First-principles data

Sc at the bcc Mo Σ9 (114)[1-10] symmetric tilt GB, 0.84 nm² per solute atom by DFT-PBEsol (remark: only its sign in r2SCAN was checked against measurements) -> Rice-Wang change in the work of separation per solute atom (negative if embrittling) (solute at its most stable site on either fracture surface) -0.23 eV